Calculated properties

r2SCAN+rVV10 gives O-covered Ge(100) at 3.1 O atoms/nm², starting from the clean p(2×2) buckled-dimer surface (1.28 nm^2 surface supercell) (remark: a rebuilt layer, which a real surface needn't reach) a mean Bader charge (added O bonded to 3 Ge, with at least one of those over 0.6 Å above it) of -1.30 e and a mean O-Ge bond length (added O bonded to 3 Ge, with at least one of those over 0.6 Å above it) of 1.952 Å.

ωB97M-V/SMD//B3LYP-D4 with no outer waters predicts that the solution-phase equilibrium C3H6NO2⁻ + [Cu(H2O)6]²⁺ ⇌ [Cu(C3H6NO2)(H2O)4]⁺ + 2 H2O (solvent: water) (ligand, in any protonation state: β-alaninate) (remark: this method missed its lab check; the method's mean absolute error on like measurements is 8.1 log units) has a log10 of the binding constant at 25 °C of 18.7 and a standard Gibbs energy of reaction at 25 °C of -106.6 kJ/mol.